DFT results

Within r²SCAN+rVV10, stannite Cu2CdGeTe4 is found to have a mean linear expansion coefficient α at 1000 K of 9.9 ppm/K and a mean linear expansion coefficient α at 1300 K of 10.0 ppm/K.